[r2SCAN] V3Rh [Pm-3n]: shortest V–V bond length = 2.37 angstrom, nearest-neighbour bond length d(V–Rh) = 2.65 angstrom